| Crystal | Space group | Method | Result |
|---|---|---|---|
| hexagonal WB2P4 | P6_3mc | r2SCAN meta-GGA | bulk elastic modulus 162 GPa |
| SiO2: α-quartz with 1 B added, and 1 O and 1 Si removed, in charge state −1, structure 019293 | - | r2SCAN meta-GGA | E − E_start -4.51 eV |